Compound, Space group, Case, Theory, Result
CrCo8 intermetallic, I4/mmm, -, PET-OMat-S (machine-learned potential), lowest zone-center optical phonon frequency (negative if imaginary) 169.3 1/cm
barium zinc germanide (BaZnGe), P6_3/mmc, (0001)-plane biaxial strain: +2.4%, GGA-PBEsol, computed Eg 0.00 eV
lutetium orthoniobate, P4/nbm, -, r²SCAN, average volume per atom 11.7 Å^3/atom
Ti2W3S4Se6, P3m1, -, rVV10, bulk elastic modulus 45 GPa